{"formula": "BaZr(BO₃)₂", "sg": "P2₁/m", "xc": "r2SCAN", "crystallographic density Dx [g cm⁻³]": 4.73, "energy relative to the most stable decomposition products [meV atom⁻¹]": 44, "crystal binding energy relative to isolated atoms [eV/atom]": 6.85}
{"formula": "CsTlAl2O4", "sg": "Pmc21", "xc": "r2SCAN", "formation enthalpy [eV/atom]": -2.6}
{"formula": "MnCr₃S₅Br", "sg": "Cm", "xc": "r2SCAN", "largest local moment [μB]": 4.21, "net magnetization [T]": 0.49, "energy by which FM order is favored over the best competing order [meV per magnetic atom]": -8}
{"formula": "BaPbMgF6", "sg": "I4mm", "xc": "r2SCAN", "average volume per atom [Å³/atom]": 14}
{"formula": "MgBeAlB₁₃", "sg": "C2/m", "xc": "r2SCAN", "total magnetic moment per atom [μB/atom]": 0.0}
{"formula": "Na₆Si₂O₇", "sg": "P1", "case": "no spin", "xc": "r2SCAN", "formation enthalpy [eV/atom]": -2.4, "expt.": "Na6Si2O7 (phase not stated): formation enthalpy -3632 kJ/mol (298 K)"}
{"formula": "BaNiH₃", "sg": "P6₃/mmc", "xc": "r2SCAN", "average volume per atom [Å³/atom]": 13}
{"formula": "MnNi₆Ge", "sg": "Fm3̄m", "xc": "r2SCAN+rVV10", "largest local moment [μB]": 3.53, "net magnetization [T]": 0.84, "magnitude of the spin polarisation of the Fermi-level density of states [%]": 24, "energy by which FM order is favored over the best competing order [meV per magnetic atom]": 38}